Computed values

Q: What does DFT (r2SCAN) give for PrAu2Si2 in I4/mmm?
A: The 1D u_rms(Pr) at 0 K is 0.035 Å, the 1D u_rms(Au) at 0 K is 0.036 Å and the 1D u_rms(Si) at 0 K is 0.050 Å.

Q: What does DFT (r2SCAN) give for Rb2Al2Sb2O7 in P-3m1?
A: The 1D u_rms(Rb) at 0 K is 0.050 Å, the 1D u_rms(Al) at 0 K is 0.046 Å, the 1D u_rms(Sb) at 0 K is 0.038 Å and the 1D u_rms(O) at 0 K is 0.064 Å.

Task: estimate the DFT (r2SCAN) result for Ni2La3B2N3 in I4/mmm.
Answer: 1D u_rms(La) at 0 K 0.033 Å, 1D u_rms(Ni) at 0 K 0.041 Å, 1D u_rms(B) at 0 K 0.059 Å and 1D u_rms(N) at 0 K 0.061 Å

Task: estimate the DFT (r2SCAN) result for RhSbS3 in Pnma.
Answer: 1D u_rms(Rh) at 0 K 0.033 Å, 1D u_rms(Sb) at 0 K 0.041 Å and 1D u_rms(S) at 0 K 0.048 Å

Task: estimate the DFT (r2SCAN) result for VFe3Se4 in P-4.
Answer: 1D u_rms(Fe) at 0 K 0.050 Å, 1D u_rms(V) at 0 K 0.042 Å and 1D u_rms(Se) at 0 K 0.045 Å

Task: estimate the DFT (r2SCAN) result for SnBe2SiP4 in I-4.
Answer: 1D u_rms(Be) at 0 K 0.067 Å, 1D u_rms(Sn) at 0 K 0.036 Å, 1D u_rms(Si) at 0 K 0.047 Å and 1D u_rms(P) at 0 K 0.047 Å

Task: estimate the DFT (r2SCAN) result for Eu2SmLiO4 in Pnma.
Answer: 1D u_rms(Li) at 0 K 0.074 Å, 1D u_rms(Sm) at 0 K 0.031 Å, 1D u_rms(Eu) at 0 K 0.035 Å and 1D u_rms(O) at 0 K 0.060 Å

Q: What does r2SCAN+U give for SnCrBiO6 in P42nm?
A: The 1D u_rms(Bi) at 0 K is 0.026 Å, the 1D u_rms(Cr) at 0 K is 0.035 Å, the 1D u_rms(Sn) at 0 K is 0.030 Å and the 1D u_rms(O) at 0 K is 0.055 Å.

Q: What does DFT (r2SCAN) give for K2ThTeO6 in Fm-3m?
A: The 1D u_rms(K) at 0 K is 0.058 Å, the 1D u_rms(Th) at 0 K is 0.025 Å, the 1D u_rms(Te) at 0 K is 0.027 Å and the 1D u_rms(O) at 0 K is 0.062 Å.

Q: What does DFT (r2SCAN) give for RhSrTeO6 in P-31c?
A: The 1D u_rms(Sr) at 0 K is 0.041 Å, the 1D u_rms(Rh) at 0 K is 0.031 Å, the 1D u_rms(Te) at 0 K is 0.030 Å and the 1D u_rms(O) at 0 K is 0.057 Å.

Task: estimate the DFT (r2SCAN) result for MgZnS2 in I-42d.
Answer: 1D u_rms(Mg) at 0 K 0.059 Å, 1D u_rms(Zn) at 0 K 0.048 Å and 1D u_rms(S) at 0 K 0.052 Å

Task: estimate the DFT (r2SCAN) result for alpha-Ga5Fe6.
Answer: 1D u_rms(Fe) at 0 K 0.043 Å and 1D u_rms(Ga) at 0 K 0.043 Å

Q: What does DFT (r2SCAN) give for CuAl5Se8 in F-43m?
A: The 1D u_rms(Cu) at 0 K is 0.050 Å, the 1D u_rms(Al) at 0 K is 0.054 Å and the 1D u_rms(Se) at 0 K is 0.040 Å.

Task: estimate the DFT (r2SCAN) result for ScTi2N3 in Immm.
Answer: 1D u_rms(Sc) at 0 K 0.037 Å, 1D u_rms(Ti) at 0 K 0.039 Å and 1D u_rms(N) at 0 K 0.049 Å

Task: estimate the r2SCAN+U result for 2H-cuprous ferrite.
Answer: 1D u_rms(Cu) at 0 K 0.050 Å, 1D u_rms(Fe) at 0 K 0.040 Å and 1D u_rms(O) at 0 K 0.053 Å

Q: What does DFT (r2SCAN) give for Ti3O3N2 in Cm?
A: The 1D u_rms(Ti) at 0 K is 0.039 Å, the 1D u_rms(O) at 0 K is 0.057 Å and the 1D u_rms(N) at 0 K is 0.051 Å.

Task: estimate the r2SCAN+U result for FeBa3SbO7 in I4mm.
Answer: 1D u_rms(Ba) at 0 K 0.035 Å, 1D u_rms(Fe) at 0 K 0.040 Å, 1D u_rms(Sb) at 0 K 0.028 Å and 1D u_rms(O) at 0 K 0.060 Å

Q: What does DFT (r2SCAN) give for tetragonal perovskite TiSnO3 in P4mm?
A: The 1D u_rms(Ti) at 0 K is 0.039 Å, the 1D u_rms(Sn) at 0 K is 0.042 Å and the 1D u_rms(O) at 0 K is 0.063 Å.

Q: What does r2SCAN+U give for CaMnO2 in Pmmn?
A: The 1D u_rms(Ca) at 0 K is 0.044 Å, the 1D u_rms(Mn) at 0 K is 0.045 Å and the 1D u_rms(O) at 0 K is 0.058 Å.

Q: What does r2SCAN+rVV10 give for MgSb2S4 in C2/m?
A: The 1D u_rms(Mg) at 0 K is 0.060 Å, the 1D u_rms(Sb) at 0 K is 0.042 Å and the 1D u_rms(S) at 0 K is 0.054 Å.

Q: What does r2SCAN+U give for GaCrB2O6 in R-3?
A: The 1D u_rms(Ga) at 0 K is 0.035 Å, the 1D u_rms(Cr) at 0 K is 0.035 Å, the 1D u_rms(B) at 0 K is 0.049 Å and the 1D u_rms(O) at 0 K is 0.050 Å.

Q: What does DFT (r2SCAN) give for ZrMg6S8 in Fm-3m?
A: The 1D u_rms(Mg) at 0 K is 0.060 Å, the 1D u_rms(Zr) at 0 K is 0.041 Å and the 1D u_rms(S) at 0 K is 0.051 Å.

Task: estimate the DFT (r2SCAN) result for Sc2BaS4 in Cmcm.
Answer: 1D u_rms(Ba) at 0 K 0.039 Å, 1D u_rms(Sc) at 0 K 0.048 Å and 1D u_rms(S) at 0 K 0.052 Å

Q: What does r2SCAN+rVV10 give for Ba3Bi2Te2S4 in R-3m?
A: The 1D u_rms(Ba) at 0 K is 0.039 Å, the 1D u_rms(Bi) at 0 K is 0.040 Å, the 1D u_rms(Te) at 0 K is 0.041 Å and the 1D u_rms(S) at 0 K is 0.058 Å.

Q: What does r2SCAN+rVV10 give for CH4LiN3 (lithium guanidinate) in P21/c?
A: The 1D u_rms(Li) at 0 K is 0.084 Å, the 1D u_rms(C) at 0 K is 0.057 Å, the 1D u_rms(N) at 0 K is 0.068 Å and the 1D u_rms(H) at 0 K is 0.133 Å.

Task: estimate the r2SCAN+rVV10 result for TcFr2Cl6 in Fm-3m.
Answer: 1D u_rms(Fr) at 0 K 0.043 Å, 1D u_rms(Tc) at 0 K 0.042 Å and 1D u_rms(Cl) at 0 K 0.062 Å

Q: What does DFT (r2SCAN) give for Fe2Sr2LiN3 in C2/c?
A: The 1D u_rms(Li) at 0 K is 0.084 Å, the 1D u_rms(Sr) at 0 K is 0.040 Å, the 1D u_rms(Fe) at 0 K is 0.041 Å and the 1D u_rms(N) at 0 K is 0.059 Å.

Q: What does r2SCAN+U give for V3Ca2O8 in P63?
A: The 1D u_rms(Ca) at 0 K is 0.048 Å, the 1D u_rms(V) at 0 K is 0.042 Å and the 1D u_rms(O) at 0 K is 0.056 Å.

Q: What does DFT (r2SCAN) give for LiCa3RuO6 in R-3c?
A: The 1D u_rms(Li) at 0 K is 0.097 Å, the 1D u_rms(Ca) at 0 K is 0.047 Å, the 1D u_rms(Ru) at 0 K is 0.031 Å and the 1D u_rms(O) at 0 K is 0.059 Å.

Task: estimate the r2SCAN+U result for VCaLiF6 in P312.
Answer: 1D u_rms(Li) at 0 K 0.089 Å, 1D u_rms(Ca) at 0 K 0.049 Å, 1D u_rms(V) at 0 K 0.041 Å and 1D u_rms(F) at 0 K 0.065 Å

Q: What does DFT (r2SCAN) give for Sc4As3Te in Cmmm?
A: The 1D u_rms(Sc) at 0 K is 0.047 Å, the 1D u_rms(As) at 0 K is 0.039 Å and the 1D u_rms(Te) at 0 K is 0.035 Å.

Q: What does DFT (r2SCAN) give for L21 InZrAu2?
A: The 1D u_rms(Au) at 0 K is 0.040 Å, the 1D u_rms(Zr) at 0 K is 0.040 Å and the 1D u_rms(In) at 0 K is 0.040 Å.